Computed values

vapor-phase conversion of TiCl₄ to Ti(CH₃C(O)O)Cl₃ by protonolysis with CH₃C(O)OH (byproduct HCl) by ωB97X-D3(BJ) → d(Ti–O) of the new bond in the first product 1.99 Å, Ti-O Mayer BO (bond formed, product 1) 1.22, Hirshfeld partial charge on the Ti atom of the first product 0.47 e, r(H–Cl) for the bond formed in the second product 1.28 Å, BO_Mayer(H–Cl) of the new bond in product 2 0.99
second transition state in the aqueous cleavage of the Ti-O bond of TiF3-OSi(OH)3 (a cluster model of a silicate of Ti) by HF2⁻, 3 further explicit waters, etchant at 1 mol/L, a path on which the metal first binds the new group; at this point: Ti-F forms by B3LYP-D4/C-PCM → Ti–O distance to the leaving group 1.816 Å, magnitude of the imaginary vibrational frequency 82 1/cm, Ti···F distance for the bond being formed 2.992 Å, angle θ between the incipient bond and the bond to the leaving group (LG) 73 °
TS1 (aqueous Ti–O cleavage by HF₂⁻, Ti(OH)₃-OTi(OH)₃ cluster model of TiO₂), 6 further explicit waters, etchant at 1 mol/L, a path on which the metal first binds the new group; at this point: Ti-F forms by B3LYP-D4/C-PCM → Ti–O distance to the leaving group 1.796 Å, magnitude of the imaginary vibrational frequency 106 1/cm, Ti···F distance for the bond being formed 2.769 Å, angle θ between the incipient bond and the bond to the leaving group (LG) 80 °
TS of water-induced Ti–O bond cleavage in Ti(OH)₃–OTi(OH)₃, a TiO₂ cluster model, in aqueous solution, 1 further explicit water, in pure water, hydrolysis; at this point: Ti-O breaks by B3LYP-D4/C-PCM → Ti–O distance to the leaving group 3.019 Å, magnitude of the imaginary vibrational frequency 61 1/cm